Calculated properties

crystal; space group; theory; computed band gap [eV]
RbLi2AcSb2; P-3m1; HSE; 1.3